UGe$_3$ in Pm$\bar{3}$m, No. 221 was studied in GGA-PBEsol, where its incompressibility equals 127 GPa.

Within GGA-PBEsol, ordered Cd$_{0.125}$Hg$_{0.125}$Zn$_{0.75}$Te in Cm, No. 8 (+3% [010] uniaxial strain, lateral dimensions fixed) is found to have a m$_e$* of 0.06 m0.

Within LDA, PtRaCl$_6$ in R$\bar{3}$m, No. 166 is found to have a strong-absorption edge at α = 10 × 10⁴ cm⁻¹ of 2.377 eV, a reflectance at 589 nm of 21.29 %, an index of refraction n for 589 nm light of 2.704, an extinction coefficient k at 589 nm of 0.149, an index of refraction n for 193 nm light of 2.026 and an extinction coefficient k at 193 nm of 0.473.

tetragonal SrTiO3 in I4/mcm (-2% biaxial strain in the (001) plane) was studied in MACE-MPA-0 (machine-learned potential), where its strain energy E$_s$ equals 9.515 meV atom⁻¹ and its avg. in-plane stress (+ = tension) equals -6.310 GPa.